Calculated properties

Ti2AlC(0001) grown on ZrAl3(101) was studied in r²SCAN+rVV10, where its work of separation equals 3.61 J/m², its shortest distance across equals 2.48 Å and its contact potential equals 0.432 eV.